Computed values

compound	symmetry	method	calculated smallest valence-to-conduction band separation at the same k-point [eV]	calculated E_g^SOC [eV]
SnP2O3Cl8	P-1, No. 2	r2SCAN+rVV10	3.85	3.81